Simulation summary

PET-OMat-S (machine-learned potential) predicts that PtPdSi2 (space group P2_1/m) (+1.2% axial strain in the [001] direction) has an E(ε) − E(0) of 1.227 meV/atom and a uniaxial stress (tension positive) of 2.076 GPa.